{"compound": "silicon", "system": "substitutional arsenic atom next to interstitial fluorine (As_Si–F_i), charge +1, spin 1/2, about Cs symmetry, nucleus: As with 4 Si at 2.39 to 2.42 Å, part of the defect, 2.4 Å from the atom with the most spin", "method": "r²SCAN on HSE06 geometries", "remark": "this charge is never the stable one; probably depends on the cell's size; the isotropic part lacks core polarization; in a test radical the isotropic part was over 25% off the all-electron value", "isotropic ⁷⁵As hyperfine coupling a [MHz]": 456, "axial ⁷⁵As hyperfine coupling b (A∥ = a + 2b) [MHz]": 8.33}
{"compound": "α-quartz silica", "space_group": "P3221", "system": "arsenic substituting for silicon next to magnesium substituting for silicon (As_Si–Mg_Si), charge 0, spin 1/2, about C1 symmetry, nucleus: As with 4 O at 1.62 to 1.70 Å, part of the defect, 4.19 Å from the atom with the most spin", "method": "HSE06 hybrid DFT", "remark": "HSE06, which gave the structure, may spread the hole too far; the isotropic part lacks core polarization; in a test radical the isotropic part was over 25% off the all-electron value", "isotropic ⁷⁵As hyperfine coupling a [MHz]": -2.27, "axial ⁷⁵As hyperfine coupling b (A∥ = a + 2b) [MHz]": 0.12}
{"compound": "gallium arsenide", "system": "gallium monovacancy (V_Ga), charge -2, spin 1/2, about C3v symmetry, nucleus: As with 4 Ga at 2.45 to 2.48 Å, 4.03 Å from the atom with the most spin, mean of 3 alike", "method": "r²SCAN on HSE06 geometries", "remark": "sensitive to the k-mesh; the isotropic part lacks core polarization; in a test radical the isotropic part was over 25% off the all-electron value", "isotropic ⁷⁵As hyperfine coupling a [MHz]": 30.9, "axial ⁷⁵As hyperfine coupling b (A∥ = a + 2b) [MHz]": 17.3}
{"compound": "4H-silicon carbide", "system": "arsenic substituting for silicon next to a carbon interstitial (As_Si–C_i), 4H polytype, charge 0, spin 1/2, on the hexagonal site of Si, about Cs symmetry, nucleus: As with 4 C at 1.77 to 1.93 Å, part of the defect, 1.77 Å from the atom with the most spin", "method": "HSE06 hybrid DFT", "remark": "the isotropic part lacks core polarization; in a test radical the isotropic part was over 25% off the all-electron value", "isotropic ⁷⁵As hyperfine coupling a [MHz]": -64.5, "axial ⁷⁵As hyperfine coupling b (A∥ = a + 2b) [MHz]": -4.95}
{"compound": "aluminum nitride", "system": "arsenic substituting for aluminum (As_Al), charge -1, spin 1/2, about Cs symmetry, nucleus: As with 2 N at 1.95 Å, part of the defect and with the most spin", "method": "r²SCAN on HSE06 geometries", "remark": "this charge is never the stable one; the isotropic part lacks core polarization; in a test radical the isotropic part was over 25% off the all-electron value", "isotropic ⁷⁵As hyperfine coupling a [MHz]": 148, "axial ⁷⁵As hyperfine coupling b (A∥ = a + 2b) [MHz]": 199}